{"compound": "hexagonal ThMgZn4", "space_group": "P6/mmm", "method": "DFT (r2SCAN)", "computed E_gap [eV]": 0.00}
{"compound": "hexagonal Mg2Si", "space_group": "P-62m", "method": "hybrid DFT (HSE06)", "computed E_gap [eV]": 0.00, "experimental value": "Mg2Si (antifluorite, Fm-3m): band gap 0.78 eV (indirect, extrapolated to 0 K, electrical measurements)"}
{"compound": "Na2ZrI6", "space_group": "R-3", "method": "hybrid DFT (HSE06)", "computed E_gap [eV]": 2.64}
{"compound": "pure-silica chabazite (SiO2)", "space_group": "R-3m", "method": "hybrid DFT (HSE06)", "computed E_gap [eV]": 7.55, "experimental value": "SiO2 (phase not stated): band gap 9.0 eV (indirect)"}
{"compound": "orthorhombic IF7", "space_group": "Aea2", "method": "r²SCAN+rVV10", "computed E_gap [eV]": 2.67}
{"compound": "orthorhombic YRh2P", "space_group": "Cmcm", "method": "DFT (r2SCAN)", "computed E_gap [eV]": 0.00}
{"compound": "Ba3SnAs4", "space_group": "Pnma", "method": "hybrid DFT (HSE06)", "computed E_gap [eV]": 1.08}
{"compound": "trigonal SmYGeI2", "space_group": "P3m1", "method": "r²SCAN+rVV10", "remark": "4f levels left out", "computed E_gap [eV]": 0.29}
{"compound": "monoclinic Sr3CaTi4O12", "space_group": "C2", "method": "GW (G0W0 from r²SCAN)", "computed E_gap [eV]": 3.90}
{"compound": "rhombohedral Tl2InGaBr6", "space_group": "R-3", "method": "hybrid DFT (HSE06)", "computed E_gap [eV]": 2.03}
{"compound": "tetragonal Pr2NiO4", "space_group": "I4/mmm", "method": "hybrid DFT (HSE06)", "remark": "4f levels left out", "computed E_gap [eV]": 2.39}
{"compound": "orthorhombic FeI2F2", "space_group": "Cmmm", "method": "hybrid DFT (HSE06)", "computed E_gap [eV]": 0.00}
{"compound": "rhombohedral Y6SeO12", "space_group": "R-3", "method": "hybrid DFT (HSE06)", "computed E_gap [eV]": 3.92}
{"compound": "Rb4AuOBr", "space_group": "I4mm", "method": "hybrid DFT (HSE06)", "computed E_gap [eV]": 1.52}
{"compound": "rhombohedral LiBi2InO6", "space_group": "R3", "method": "hybrid DFT (HSE06)", "computed E_gap [eV]": 1.92}
{"compound": "tetragonal Sr2OSe", "space_group": "P4/nmm", "method": "hybrid DFT (HSE06)", "computed E_gap [eV]": 3.42}